Computed values

[r²SCAN] InSrLiO₃ (#11): mean Bader basin volume V_Bader of Li = 2.5 Å³, mean Bader basin volume V_Bader of Sr = 16.9 Å³, mean Bader basin volume V_Bader of In = 12.2 Å³, mean Bader basin volume V_Bader of O = 15.5 Å³
[r²SCAN] Mg2Pd5Cu (Pbam): mean Bader basin volume V_Bader of Mg = 5.3 Å³, mean Bader basin volume V_Bader of Pd = 19.1 Å³, mean Bader basin volume V_Bader of Cu = 12.1 Å³
[r²SCAN] Zn₂Mn₆CN (#123): mean Bader basin volume V_Bader of Mn = 11.9 Å³, mean Bader basin volume V_Bader of Zn = 16.8 Å³, mean Bader basin volume V_Bader of C = 10.4 Å³, mean Bader basin volume V_Bader of N = 9.9 Å³
[r2SCAN+U] PaMn₂YO₈ (#5): mean Bader basin volume V_Bader of Y = 11.9 Å³, mean Bader basin volume V_Bader of Mn = 6.9 Å³, mean Bader basin volume V_Bader of Pa = 15.1 Å³, mean Bader basin volume V_Bader of O = 11.9 Å³
[r2SCAN+rVV10] Ag₂CaGeSe₄ (#31): mean Bader basin volume V_Bader of Ag = 24.0 Å³, mean Bader basin volume V_Bader of Ca = 16.2 Å³, mean Bader basin volume V_Bader of Ge = 15.6 Å³, mean Bader basin volume V_Bader of Se = 33.8 Å³
[r²SCAN] Ru₃Mn₂Cr (#15): mean Bader basin volume V_Bader of Cr = 10.5 Å³, mean Bader basin volume V_Bader of Mn = 10.8 Å³, mean Bader basin volume V_Bader of Ru = 16.2 Å³
[r²SCAN] Al₂O₃ (#6): mean Bader basin volume V_Bader of Al = 3.4 Å³, mean Bader basin volume V_Bader of O = 15.5 Å³
[r²SCAN] Al₉Mn₃Si (#194): mean Bader basin volume V_Bader of Mn = 20.9 Å³, mean Bader basin volume V_Bader of Al = 11.8 Å³, mean Bader basin volume V_Bader of Si = 17.1 Å³
[r²SCAN] YPtZn (Cmcm): mean Bader basin volume V_Bader of Y = 15.1 Å³, mean Bader basin volume V_Bader of Pt = 27.0 Å³, mean Bader basin volume V_Bader of Zn = 16.0 Å³
[r²SCAN] Fe₄Mn₂Ge₂C (#69): mean Bader basin volume V_Bader of Mn = 10.6 Å³, mean Bader basin volume V_Bader of Fe = 11.2 Å³, mean Bader basin volume V_Bader of Ge = 16.8 Å³, mean Bader basin volume V_Bader of C = 9.2 Å³
[r²SCAN] Ir₃NiTi₄ (#139): mean Bader basin volume V_Bader of Ti = 9.2 Å³, mean Bader basin volume V_Bader of Ni = 14.7 Å³, mean Bader basin volume V_Bader of Ir = 21.6 Å³
[r²SCAN] Ta8Al7 (P42/mnm): mean Bader basin volume V_Bader of Ta = 19.1 Å³, mean Bader basin volume V_Bader of Al = 14.4 Å³
[r²SCAN] RhPdLi₂F₈ (#65): mean Bader basin volume V_Bader of Li = 3.0 Å³, mean Bader basin volume V_Bader of Pd = 12.7 Å³, mean Bader basin volume V_Bader of Rh = 11.7 Å³, mean Bader basin volume V_Bader of F = 13.1 Å³
[r2SCAN+rVV10] Ga₂CuTe₃I (#8): mean Bader basin volume V_Bader of Cu = 16.8 Å³, mean Bader basin volume V_Bader of Ga = 17.9 Å³, mean Bader basin volume V_Bader of Te = 38.6 Å³, mean Bader basin volume V_Bader of I = 43.3 Å³
[r²SCAN] YLaO₃ (#11): mean Bader basin volume V_Bader of La = 20.1 Å³, mean Bader basin volume V_Bader of Y = 14.8 Å³, mean Bader basin volume V_Bader of O = 18.0 Å³
[r²SCAN] Ti4ZnGa11 (P4mm): mean Bader basin volume V_Bader of Ti = 11.1 Å³, mean Bader basin volume V_Bader of Zn = 14.7 Å³, mean Bader basin volume V_Bader of Ga = 16.9 Å³
[r²SCAN] Co₄GdB₄ (#137): mean Bader basin volume V_Bader of Gd = 13.9 Å³, mean Bader basin volume V_Bader of Co = 10.2 Å³, mean Bader basin volume V_Bader of B = 8.2 Å³
[r2SCAN+U] Np₂Cs₃Cl₉ (#167): mean Bader basin volume V_Bader of Cs = 40.2 Å³, mean Bader basin volume V_Bader of Np = 21.4 Å³, mean Bader basin volume V_Bader of Cl = 35.0 Å³
[r2SCAN+rVV10] C₁₂H₁₀F₃N₃O (#2): mean Bader basin volume V_Bader of C = 8.7 Å³, mean Bader basin volume V_Bader of H = 5.9 Å³, mean Bader basin volume V_Bader of O = 18.4 Å³, mean Bader basin volume V_Bader of N = 14.2 Å³, mean Bader basin volume V_Bader of F = 15.1 Å³
[r²SCAN] Ga₄Pd₂CaSr (#38): mean Bader basin volume V_Bader of Sr = 18.7 Å³, mean Bader basin volume V_Bader of Ca = 14.7 Å³, mean Bader basin volume V_Bader of Pd = 22.9 Å³, mean Bader basin volume V_Bader of Ga = 21.3 Å³
[r²SCAN] BiAu₂Pd (#123): mean Bader basin volume V_Bader of Pd = 17.4 Å³, mean Bader basin volume V_Bader of Au = 20.6 Å³, mean Bader basin volume V_Bader of Bi = 20.3 Å³
[r2SCAN+rVV10] KSbSiS₄ (#14): mean Bader basin volume V_Bader of K = 21.8 Å³, mean Bader basin volume V_Bader of Sb = 21.9 Å³, mean Bader basin volume V_Bader of Si = 5.6 Å³, mean Bader basin volume V_Bader of S = 32.3 Å³
[r²SCAN] FeZrSi₂ (#62): mean Bader basin volume V_Bader of Zr = 13.0 Å³, mean Bader basin volume V_Bader of Fe = 12.9 Å³, mean Bader basin volume V_Bader of Si = 15.4 Å³
[r²SCAN] Zn₃V₂Nb₄C₃ (#15): mean Bader basin volume V_Bader of Nb = 14.0 Å³, mean Bader basin volume V_Bader of V = 9.9 Å³, mean Bader basin volume V_Bader of Zn = 17.9 Å³, mean Bader basin volume V_Bader of C = 11.0 Å³
[r²SCAN] Ca2SnN (Cmcm): mean Bader basin volume V_Bader of Ca = 14.2 Å³, mean Bader basin volume V_Bader of Sn = 37.8 Å³, mean Bader basin volume V_Bader of N = 20.6 Å³
[r²SCAN] Zn₂Ni₃B (#12): mean Bader basin volume V_Bader of Ni = 10.8 Å³, mean Bader basin volume V_Bader of Zn = 11.4 Å³, mean Bader basin volume V_Bader of B = 7.0 Å³
[r2SCAN+rVV10] C6H12N2O2S (P-1): mean Bader basin volume V_Bader of C = 7.2 Å³, mean Bader basin volume V_Bader of H = 5.1 Å³, mean Bader basin volume V_Bader of O = 15.4 Å³, mean Bader basin volume V_Bader of N = 12.3 Å³, mean Bader basin volume V_Bader of S = 30.4 Å³
[r²SCAN] RuLu₂B₆ (#55): mean Bader basin volume V_Bader of Lu = 11.9 Å³, mean Bader basin volume V_Bader of Ru = 14.3 Å³, mean Bader basin volume V_Bader of B = 8.9 Å³
[r²SCAN] Ca3Pd2Zn9 (Immm): mean Bader basin volume V_Bader of Ca = 13.7 Å³, mean Bader basin volume V_Bader of Pd = 21.8 Å³, mean Bader basin volume V_Bader of Zn = 18.5 Å³
[r²SCAN] Ta₄CrS₈ (#194): mean Bader basin volume V_Bader of Cr = 9.9 Å³, mean Bader basin volume V_Bader of Ta = 13.1 Å³, mean Bader basin volume V_Bader of S = 21.3 Å³
[r2SCAN+rVV10] BaAsS3 (Pna21): mean Bader basin volume V_Bader of Ba = 26.5 Å³, mean Bader basin volume V_Bader of As = 16.8 Å³, mean Bader basin volume V_Bader of S = 29.3 Å³
[r²SCAN] Zn₇Mg₁₂Sr₂ (#174): mean Bader basin volume V_Bader of Sr = 21.3 Å³, mean Bader basin volume V_Bader of Mg = 9.3 Å³, mean Bader basin volume V_Bader of Zn = 43.9 Å³